The (11-20) surface of GaAlNAs [P3m1] (3.5 Å film) was studied in PET-OMat-S (machine-learned potential), where its surface energy γ equals 0.04 J m-2.
Within rev-vdW-DF2, a neutral Mo vacancy in MoTaS4 [P-6m2] (24-atom cell, from the pure elements) is found to have a formation energy E<sub>f</sub> of 6.63 eV.
A freestanding sheet of Cr<sub>4</sub>O<sub>4</sub>BrCl<sub>3</sub> was studied in PBE+U, where its computed band gap equals 1.65 eV.
a (110)-oriented zinc-blende TlBi surface (4.8-Å-thick slab) was studied in PBEsol, where its IP equals 4.26 eV.
Within PBE, YScInN3 [Imm2] is found to have a volume of 13.1 Å³/atom.
ScBi2FeO6 [R3] was studied in PBEsol, where its largest single-site spin moment (m<sub>max</sub>) equals 3.938 μB.
Within PW91, a (11-20) thin film of zirconium diboride (thickness of about 9 Å, with substitution of the outermost Zr by Hf) is found to have a work function Φ of 4.28 eV.
ZnSiSb<sub>2</sub> [No. 160] was studied in r2SCAN, where its near-Fermi-level density of states (DOS, window half-width ≈ 0.4 eV) equals 0.188 states/eV per atom.
Within PBEsol, Mg<sub>3</sub>Li<sub>2</sub>Au [No. 164] is found to have a near-Fermi-level density of states (DOS, window half-width ≈ 0.4 eV) of 0.342 states/eV per atom and a MgAu–MgLi mixing energy (Pm-3m endmembers as reference) of -76.61 meV per atom.
Within PBE0, Bi6TeSe5 [P3m1] is found to have a computed widest band gap in the vicinity of the Fermi level of 0.618 eV and a computed gap between the highest occupied and lowest unoccupied levels of 0.618 eV.
Within AM05, a (110)-oriented δ-titanium hydride surface (7.7-Å-thick slab) (remark: doubtful: it includes the strain energy of another functional's geometry) is found to have a surface energy γ of 1.86 J m-2.
In<sub>4</sub>P<sub>2</sub>AsSb [No. 6] was studied in revTPSS, where its volume equals 28.8 Å³/atom.